crystal; system; functional; remark; initial-state O 1s core-level binding energy shift relative to the O average in the defect-free film [eV]; initial-state contribution to the O 1s binding energy shift, referenced to the same atom with no defect present [eV]
amorphous oxide with a metal composition of In:Ga:Zn = 2:3:1; "O atom (bonded to 2 In and 1 Ga; 2.75 Å from the defect) at an O vacancy with one H 2.9 Å away (charge -1; as H on metal; the missing O was bonded to 2 In and 2 Ga; the metals nearest to the vacant site are Zn at 0.9 Å, In at 2.2 Å, In at 2.4 Å, Ga at 2.6 Å and Zn at 3.4 Å)"; r²SCAN; "not checked against measurements; a learned potential made the glass; metals trap two of the electrons, and in HSE06 such forms are almost never as stable as charge +1; without the cell's charged background, about 0.2 eV higher per unit of positive charge; with the core hole its sign may differ"; -0.43; 0.10
Ga2O3 in the amorphous phase; "O atom (bonded to 3 Ga; 3.04 Å from the defect) at an O vacancy with one H 2.1 Å away (charge -1; as H on metal; the missing O was bonded to 3 Ga; the metals nearest to the vacant site are Ga at 1.4 Å, Ga at 1.6 Å, Ga at 2.2 Å, Ga at 3.2 Å and Ga at 3.6 Å)"; r²SCAN; "not checked against measurements; a learned potential made the glass; metals trap two of the electrons; without the cell's charged background, about 0.2 eV higher per unit of positive charge; with the core hole its sign may differ"; -0.49; -0.35
amorphous In-Ga-Zn oxide (In:Ga:Zn = 2:1:3); "O atom (bonded to 2 In and 2 Zn; 3.77 Å from the defect) at interstitial H (charge +1; as a hydroxyl; nearest metals Ga at 2.4 Å, In at 2.5 Å, Zn at 2.6 Å, Zn at 2.7 Å and In at 3.2 Å)"; r²SCAN; "not checked against measurements; a learned potential made the glass; includes a lasting rearrangement of the glass; without the cell's charged background, about 0.2 eV higher per unit of positive charge; with the core hole its sign may differ"; 0.13; 0.14
amorphous Ga-Zn oxide (Ga:Zn = 1:5); "O atom (neighbours Zn at 2.00 Å (which has 4 O), Zn at 2.01 Å (4 O), Zn at 2.05 Å (4 O), Zn at 2.06 Å (4 O); 2.86 Å from the defect) at an O vacancy (charge +2; the missing O was bonded to 1 Ga and 3 Zn; nearest metals Zn at 2.2 Å, Zn at 2.4 Å, Zn at 2.8 Å, Ga at 2.9 Å and Ga at 3.1 Å)"; r²SCAN; "not checked against measurements; a learned potential made the glass; includes a lasting rearrangement of the glass; without the cell's charged background, about 0.2 eV higher per unit of positive charge; with the core hole its sign may differ"; 0.30; 0.67
amorphous Ga-Zn mixed oxide with a molar Ga-to-Zn ratio of 1:2; "O atom (bonded to 1 Ga and 3 Zn; 3.77 Å from the defect) at an O vacancy (charge +2; the missing O was bonded to 1 Ga and 2 Zn; nearest metals Zn at 2.1 Å, Zn at 2.1 Å, Ga at 2.5 Å, Zn at 2.9 Å and Zn at 3.3 Å)"; r²SCAN; "not checked against measurements; a learned potential made the glass; includes a lasting rearrangement of the glass; without the cell's charged background, about 0.2 eV higher per unit of positive charge; with the core hole its sign may differ"; 0.66; 0.65
amorphous Ga-Zn mixed oxide with a molar Ga-to-Zn ratio of 1:1; "O atom (bonded to 2 Ga and 2 Zn; 2.97 Å from the defect) at interstitial H (charge -1; as a hydroxyl; nearest metals Zn at 2.4 Å, Zn at 2.5 Å, Ga at 2.6 Å, Ga at 2.7 Å and Zn at 2.7 Å)"; r²SCAN; "not checked against measurements; a learned potential made the glass; metals trap two of the electrons; includes a lasting rearrangement of the glass; without the cell's charged background, about 0.2 eV higher per unit of positive charge; with the core hole its sign may differ"; -0.36; -0.01
amorphous In-Ga oxide (In:Ga = 2:1); "O atom (neighbours Ga at 1.92 Å (which has 3 O), In at 2.19 Å (6 O), In at 2.21 Å (5 O), In at 2.42 Å (6 O); 2.7 Å from the defect) at an O vacancy (charge 0; the missing O was bonded to 2 In and 2 Ga; nearest metals Ga at 1.6 Å, Ga at 1.7 Å, In at 2.6 Å, In at 2.8 Å and Ga at 3.4 Å)"; r²SCAN; "not checked against measurements; a learned potential made the glass; includes a lasting rearrangement of the glass; with the core hole its sign may differ"; 0.72; 0.28
amorphous In-Zn mixed oxide with a molar In-to-Zn ratio of 1:5; "O atom (of a hydroxyl; neighbours Zn at 2.07 Å (which has 4 O), Zn at 2.10 Å (4 O), In at 2.20 Å (5 O); H at 0.982 Å; 0.98 Å from the defect) at interstitial H (charge -1; as a hydroxyl; nearest metals Zn at 2.3 Å, Zn at 2.3 Å, Zn at 2.6 Å, In at 2.6 Å and In at 2.6 Å)"; r²SCAN; "not checked against measurements; a learned potential made the glass; metals trap two of the electrons, and in HSE06 such forms are almost never as stable as charge +1; without the cell's charged background, about 0.2 eV higher per unit of positive charge; with the core hole its sign may differ"; 1.24; 1.41
amorphous In-Zn oxide (In:Zn = 1:2); "O atom (bonded to 2 In and 2 Zn; 3.65 Å from the defect) at an O vacancy holding one H (charge +1; as H on metal; the missing O was bonded to 4 Zn; nearest metals Zn at 1.9 Å, Zn at 1.9 Å, Zn at 2.4 Å, Zn at 3.1 Å and Zn at 3.2 Å)"; r²SCAN; "not checked against measurements; a learned potential made the glass; without the cell's charged background, about 0.2 eV higher per unit of positive charge; with the core hole its sign may differ"; 0.12; -0.04
amorphous In-Zn mixed oxide with a molar In-to-Zn ratio of 2:1; "O atom (bonded to 2 In and 1 Zn; 1.67 Å from the defect) at interstitial H (charge -1; as a hydroxyl; nearest metals Zn at 2.5 Å, Zn at 2.6 Å, In at 2.7 Å, In at 2.8 Å and In at 2.9 Å)"; r²SCAN; "not checked against measurements; a learned potential made the glass; metals trap two of the electrons, and in HSE06 such forms are almost never as stable as charge +1; includes a lasting rearrangement of the glass; without the cell's charged background, about 0.2 eV higher per unit of positive charge; with the core hole its sign may differ"; 0.13; 0.35
low-density a-InGaZnO4 model with ρ = 5.24 g·cm⁻³; "O atom (bonded to 1 In and 2 Ga; 2.87 Å from the defect) at an O vacancy (charge 0; the missing O was bonded to 2 Ga and 1 Zn; nearest metals Ga at 1.3 Å, Ga at 1.5 Å, Zn at 3.1 Å, Ga at 3.9 Å and In at 3.9 Å)"; r²SCAN; "not checked against measurements; a learned potential made the glass; with the core hole its sign may differ"; -0.18; -0.13
amorphous In-Zn mixed oxide with a molar In-to-Zn ratio of 1:1; "O atom (neighbours Zn at 1.90 Å (which has 4 O), Zn at 1.99 Å (5 O), In at 2.03 Å (4 O); 3.15 Å from the defect) at an O vacancy holding one H (charge +1; as H on metal; the missing O was bonded to 1 In and 2 Zn; nearest metals Zn at 1.8 Å, Zn at 1.9 Å, In at 2.4 Å, In at 3.4 Å and Zn at 3.5 Å)"; r²SCAN; "not checked against measurements; a learned potential made the glass; without the cell's charged background, about 0.2 eV higher per unit of positive charge; with the core hole its sign may differ"; -0.10; 0.25